{"formula": "In3Ga3Se8", "sg": "R-3m, #166", "case": "S replacing Se (next to 2 Ga and 2 In), substituted fraction x = 1/16", "xc": "r²SCAN", "ΔE_sub [eV]": -0.12}
{"formula": "Pb2CdS2Se", "sg": "I4/mmm, #139", "case": "Al replacing Pb, substituted fraction x = 1/10", "xc": "HSE", "ΔE_sub [eV]": -0.12}
{"formula": "Ti4InC2P", "sg": "P-6m2", "case": "(11-20) surface, 6.2 Å film", "xc": "r2SCAN+SOC", "remark": "doubtful: it includes the strain energy of another functional's geometry", "surface formation energy [J/m^2]": 2.27}
{"formula": "AgCu2", "case": "(11-20) slab, thickness ≈ 8 Å, indexed as {211} in the underlying cubic cell, Pt substituted for the outermost Ag", "xc": "r²SCAN", "density of states within about 0.2 eV of the Fermi energy [states/eV per atom]": 0.265}